{"formula": "α-cristobalite SiO2(101) with 4.9 single silanols per nm²", "case": "reaction O-AlCl2* + H2O2 → O-AlCl(OOH)* + HCl (co-reactant's ligand exchange; following O-H* + AlCl3 → O-AlCl2* + HCl; the grafted Al is bonded to one O and one OH of the surface), 1.63 nm² cell", "xc": "transition-state theory on rev-vdW-DF2//r2SCAN+rVV10", "remark": "r2SCAN+rVV10 missed its lab check on barriers; a higher saddle may lie on the way", "log10 of the rate of crossing the barrier in s⁻¹ (from the gas at 1 Torr, per free site, 200 °C)": -1.7, "log10 of the rate of crossing the barrier in s⁻¹ (from the gas at 1 Torr, per free site, 300 °C)": -1.2, "log10 of the rate of crossing the barrier in s⁻¹ (from the gas at 1 Torr, per free site, 400 °C)": -0.8, "log10 of the rate constant of crossing the barrier in s⁻¹ (from the adsorbed state, 100 °C)": -3.1, "log10 of the rate constant of crossing the barrier in s⁻¹ (from the adsorbed state, 200 °C)": 0.2, "log10 of the rate constant of crossing the barrier in s⁻¹ (from the adsorbed state, 300 °C)": 2.3}